Calculated properties

monoclinic HfO2 in P21/c, Sr on Hf's site next to interstitial H, charge 0, spin 1/2, about C1 symmetry, nucleus: Hf with 7 O at 1.97 to 2.32 Å, 2.1 Å from the atom with the most spin by PBEsol on HSE06 geometries (remark: this charge is never the stable one) -> integrated spin magnetization in the atom's Voronoi volume -0.009 electrons